DFT results

We ran HSE06-D3(BJ)//r2SCAN+rVV10 on the reaction Si3H8(g) + H* → SiH3* + Si2H6(g) (exchange with a surface group; the two bonds swap partners) at a surface Ge atom on H-covered Ge(110) (1.36 nm² cell) (remark: not checked against measurements; a lower path may exist) and found that its activation energy from the adsorbed state is 2.16 eV, its relative energy of the transition state (zero = separated reactants) is 1.64 eV, its backward barrier from the adsorbed products is 2.40 eV and its overall energy barrier including desorption (largest rise from any state to a later one) is 2.16 eV.
We ran HSE on the Ni(Si) defect in Si2N2O in Cmc2_1 (lowest formation energy configuration for each q) (remark: the spin is unsure; the supercell may bias an open shell's anisotropy; not checked against measurements) and found that its rate of change of formation energy with (001) in-plane biaxial tensile strain at charge 0 is -115 meV/% and its dE_f/dε (uniaxial stress ∥ [100], tensile ε > 0, q = 0) is -63 meV/%.
We ran r2SCAN+rVV10 on a 3-atom ruthenium cluster supported on bare β-Si3N4(0001) (lowest-energy 2D structure, lying flat) (remark: the surface is metastable, as it has a lower form) and found that its shortest Ru-Ru internuclear distance in the cluster is 2.38 Å, its shortest adsorbate–N(surface) distance is 1.92 Å, its net Bader charge of the cluster is 0.49 e, its Hirshfeld net spin population N↑ − N↓ of the cluster is 1.9 μ_B and its binding energy of the cluster to the surface, relative to the free cluster in the same frozen geometry (positive if bound) is 10.77 eV.
We ran r²SCAN on the He(i) defect in RuAl in Pm-3m (most stable position, He coordination: 2 Ru + 4 Al) (remark: rough, from a coarse k-mesh) and found that its relaxation volume is 9.1 Å^3.